DFT results

We ran LDA on La5Ag4Sn (P4/mmm) and found that its near-Fermi-level density of states (DOS, window half-width ≈ 0.2 eV) is 1.087 states/eV per atom.
When CoAu3In4 (P-3m1) is calculated with HSE06, the near-Fermi-level density of states (DOS, window half-width ≈ 0.2 eV) is 0.418 states/eV per atom.